DFT results

With PET-OMat-S (machine-learned potential), we obtain for Co3NiTi2 (Amm2) an E_form of -0.28 eV atom⁻¹.